Computed values

| Formula | Space group | Case | Method | Remark | Mean lattice thermal conductivity with one isotope of each element at 300 K by the Boltzmann equation in r2SCAN+U [W/(m K)] |
|---|---|---|---|---|---|
| Ni11O18 | C2/m, no. 12 | temperature: 300 | r²SCAN+U | without scattering by spins | 31.83 |
| Ho13Cr5Sb6O42 | C2/m | temperature: 300 | r²SCAN+U | without scattering by spins | 2.25 |
| Nd3Ni2TaO9 | P21/c | - | r²SCAN+U | without scattering by spins | 3.13 |